Calculated properties

[PBEsol] PtTe₂ (platinum ditelluride), 2D form, biaxial strain ε∥ = +2%: mean distance to the nearest neighbour = 2.691 Å, height between the outermost atoms = 2.673 Å, shortest distance from Pt to its first shell of neighbours = 2.691 Å, longest distance from Pt to its first shell of neighbours = 2.691 Å
[PBEsol] BaSrHf₂O₆ in No. 123, (110)-plane biaxial strain: +1.6%, cell clamped out of plane: mean distance to the nearest neighbour = 2.234 Å, shortest distance from O to its first shell of neighbours = 2.068 Å, longest distance from O to its first shell of neighbours = 2.104 Å
[PBEsol] ordered Hf₀.₇₅Ti₀.₂₅N in No. 166, (0001)-plane biaxial strain: +3%, cell clamped out of plane: mean distance to the nearest neighbour = 2.251 Å, shortest distance from Ti to its first shell of neighbours = 2.228 Å, longest distance from Ti to its first shell of neighbours = 2.228 Å
[PBEsol] orthorhombic perovskite SRO, [010], [001] shear strain component = +3%: mean distance to the nearest neighbour = 2.080 Å, shortest distance from Ru to its first shell of neighbours = 1.982 Å, longest distance from Ru to its first shell of neighbours = 1.988 Å
[PBEsol] CaZnO₂ in No. 12 (remark: doubtful): mean distance to the nearest neighbour = 2.082 Å
[PBEsol] high quartz (silicon dioxide), (0001)-plane biaxial strain: +1.6%, cell clamped out of plane: mean distance to the nearest neighbour = 1.629 Å, shortest distance from Si to its first shell of neighbours = 1.629 Å, longest distance from Si to its first shell of neighbours = 1.629 Å
[PBEsol] cuprite dicopper oxide, (001)-plane biaxial strain: +2.4%, cell clamped out of plane: mean distance to the nearest neighbour = 1.859 Å, shortest distance from Cu to its first shell of neighbours = 1.859 Å, longest distance from Cu to its first shell of neighbours = 1.859 Å
[PBE] Lu₃CuS₃Te₂ in No. 189, (101̄0)-plane biaxial strain: +3%, cell clamped out of plane: mean distance to the nearest neighbour = 2.524 Å, shortest distance from Te to its first shell of neighbours = 2.998 Å, longest distance from Te to its first shell of neighbours = 3.019 Å
[PBEsol] TiSSe, sheet, +3% uniaxial strain in its plane, at right angles to a shortest lattice vector, other dimensions held: mean distance to the nearest neighbour = 2.443 Å, height between the outermost atoms = 2.924 Å, shortest distance from Se to its first shell of neighbours = 2.553 Å, longest distance from Se to its first shell of neighbours = 2.579 Å
[PBE] MoReTe₄, 2D form: mean distance to the nearest neighbour = 2.707 Å, height between the outermost atoms = 4.040 Å, lattice constant a = 3.412 Å, lattice constant b = 6.285 Å, mean distance from the Te site to its 3 nearest neighbours = 2.752 Å
[PBEsol] BaPbSn2O6 in P4/mmm, +1.2% shear strain between [100] and [001]: mean distance to the nearest neighbour = 2.214 Å, shortest distance from Ba to its first shell of neighbours = 2.904 Å, longest distance from Ba to its first shell of neighbours = 2.930 Å
[PBE] Si₇C in No. 215, +3% strain along [001], no Poisson relaxation: mean distance to the nearest neighbour = 2.165 Å, shortest distance from Si to its first shell of neighbours = 2.047 Å, longest distance from Si to its first shell of neighbours = 2.363 Å